* SiHMe3 adsorbed on β-Si3N4(0001) with 6.0 F and 6.0 NH per nm², 0.67 intact molecules per nm²: r2SCAN+rVV10 q_ads (Bader, net) 0.05 e, E_vac(after adsorption) − E_vac(before adsorption) -0.24 eV
* gas-phase dissociation AlMe2(O2CH) → AlMe(O2CH) + CH3: r2SCAN-D4//ωB97X-D3(BJ) (remark: not checked against measurements) bond strength (BDE, 0 K) 3.42 eV